Computed values

Q: What does r²SCAN give for Ga on Ta's site in amorphous Ta39Al14N47 (mean over sites) (remark: a learned potential made the glass)?
A: The Bader charge of Ga is 0.54 e, the Bader volume of Ga is 13.9 Å^3, the m_Ga is 0 Bohr magnetons and the nearest-neighbor distance of Ga is 2.05 Å.

Task: estimate the r²SCAN result for a single interstitial Ga atom in a-Al3O3N (q = +1, mean over supercells) (remark: a learned potential made the glass).
Answer: q_Bader(Ga) at the migration saddle 0.53 e, total spin magnetic moment at the top of the migration barrier 0.0 Bohr magnetons, nearest-neighbour distance of Ga at the migration saddle point 1.84 Å and saddle-point strain energy of the amorphous network during migration 5.00 eV

Q: What does r²SCAN give for an extra Ga atom in amorphous W64B20N16 (relaxed from the largest voids, mean over sites) (remark: a learned potential made the glass)?
A: The net atomic charge of Ga at its resting site from Bader analysis is 0.18 e, the QTAIM atomic volume of Ga at the equilibrium position is 12.2 Å^3, the m_Ga at the local minimum is 0 Bohr magnetons and the shortest interatomic distance from Ga after relaxation is 2.11 Å.

Task: estimate the r²SCAN on r²SCAN+rVV10 geometries result for a surface Ga atom (bonded to 3 O, and to Cl of the adsorbate; level with the adsorbate-free surface's top heavy atom) beside reacted BCl3 (split into BCl2 (on Ga and O) and Cl (on Ga)) on bare β-Ga2O3(010) (coverage 0.73 per nm²) (remark: the surface is metastable, as it has a lower form; other products may be lower).
Answer: Bader atomic charge q(Ga) in the electronic ground state 1.85 e and net Bader charge of the core-ionized gallium atom, core-hole charge included 2.19 e

Task: estimate the r²SCAN result for the H_{i}–N_{P} pair in GaP (net charge +1 e).
Answer: mean Bader charge on 3 Ga atoms at 2.2 Å from the defect centre 0.97 e, Bader charge on a single Ga atom at 2.9 Å from the defect centre 0.72 e, mean Bader charge on 7 P atoms at 3.8 Å from the defect centre -0.80 e, mean Bader charge on 3 P atoms at 4.0 Å from the defect centre -0.80 e and Bader charge on a single Ga atom at 5.9 Å from the defect centre 0.79 e

Task: estimate the r²SCAN on r²SCAN+rVV10 geometries result for a surface Ga atom (bonded to 3 N, and to P of the adsorbate; 0.1 Å below the adsorbate-free surface's top heavy atom) beside intact adsorbed PH3 on bare, unpassivated (10-10) GaN (θ = 1.01 nm⁻²).
Answer: Bader atomic charge q(Ga) in the electronic ground state 1.50 e and net Bader charge of the core-ionized gallium atom, core-hole charge included 1.77 e

Q: What does r²SCAN give for vacancy-assisted gallium migration in hexagonal TaSi2 (space group P6222) (substitutional on the Si site, paired with V_Si)?
A: The Bader charge on Ga at the saddle point is -0.18 e, the μ(Ga) at the transition state is 0 Bohr magnetons, the saddle-point relaxation volume is 2.4 Å^3, the shortest Ga-Si interatomic distance at the saddle point is 2.57 Å and the shortest Ga-Ta interatomic distance at the saddle point is 2.64 Å.